We ran r2SCAN+rVV10 on one Ar atom in amorphous-phase As2Se3 (remark: not checked against measurements; a learned potential made the glass) and found that its solution energy at the lowest site (from the free gas, negative if bound, median over 5 cells) is -0.06 eV and its solution energy at the lowest site with zero-point energy (from the free gas, negative if bound, median over 5 cells) is -0.04 eV. When one Ne atom in amorphous-phase La2Si2O7 is calculated with PBE0-D3(BJ) on r2SCAN+rVV10 geometries (remark: not checked against measurements; a learned potential made the glass; in some cells counted from a lower form of the glass, or a structure isn't fully relaxed), the solution energy at the lowest site (from the free gas, negative if bound, median over 5 cells) is 0.16 eV. We ran rev-vdW-DF2 on r2SCAN+rVV10 geometries on one Ne atom in amorphous-phase Sc2O3 (remark: not checked against measurements; a learned potential made the glass) and found that its solution energy at the lowest site (from the free gas, negative if bound, median over 5 cells) is 0.93 eV.